Computed values

Q: What does r2SCAN meta-GGA give for the Fe4Co5 (211) surface in No. 139?
A: The specific surface energy is 2.81 J/m².

Q: What does r2SCAN+rVV10 give for the NaSn3Te4 (221) surface in No. 65?
A: The specific surface energy is 0.38 J/m².

Task: estimate the r2SCAN meta-GGA result for the Sc2Cu3Al5 (100) surface in No. 36.
Answer: specific surface energy 1.63 J/m²

Task: estimate the r2SCAN meta-GGA result for the Mg2ZnS3 (13-3) surface in No. 9.
Answer: specific surface energy 0.63 J/m²

Q: What does r2SCAN meta-GGA give for the MgAg2In (331) surface in No. 225?
A: The specific surface energy is 0.86 J/m².

Q: What does r2SCAN meta-GGA give for the Sc2ZnN (10-10) surface in No. 194?
A: The specific surface energy is 1.04 J/m².

Task: estimate the r2SCAN meta-GGA result for the Hf3ZnO (010) surface in No. 63.
Answer: specific surface energy 1.59 J/m²

Task: estimate the r2SCAN+rVV10 result for the (112) surface of SrCuTeF in P4/nmm.
Answer: specific surface energy 0.62 J/m²